PBE0-D3(BJ) predicts that the gas-phase reaction Ru(guan)2 → Ru(guan) + guan (guan: N,N'-diisopropyl-2-dimethylamidoguanidinato) has a Ru-N distance to the leaving ligand in the reactant of 2.075 Å, a total Wiberg-Mayer bond order to the leaving ligand of 0.96, a Bader charge on the leaving ligand in the reactant of -0.48 e and an electronic dissociation energy to unrelaxed fragments of 530 kJ/mol.